Simulation summary

Calculations on ordered Ba1.5Ca0.5SnO4 [P-3m1] with HSE06 hybrid DFT yield an energy of formation of -2.36 eV per atom.